DFT results

Q: What does PBEsol+DMFT give for a (010)-oriented surface of Fe5Zn (Cmmm) (film 11.8 angstroms in thickness)?
A: The largest long-lived d-shell local moment in the paramagnetic state is 2.343 μB and the max. d-shell μ_inst is 2.627 μB.

Q: What does PBEsol+DMFT give for V4InC2Sb (P-6m2)?
A: The largest long-lived d-shell local moment in the paramagnetic state is 0.234 μB and the max. d-shell μ_inst is 1.820 μB.

Task: estimate the PBEsol+DMFT result for Cd-site vanadium (site 1 of 3) in MgCd5Te6 (R3) (substituted fraction x = 1/10).
Answer: largest long-lived d-shell local moment in the paramagnetic state 2.961 μB and max. d-shell μ_inst 3.076 μB

Task: estimate the PBEsol+DMFT result for MnFe2F8 (I-42m) (remark: not the ground state).
Answer: largest long-lived d-shell local moment in the paramagnetic state 4.910 μB and max. d-shell μ_inst 4.919 μB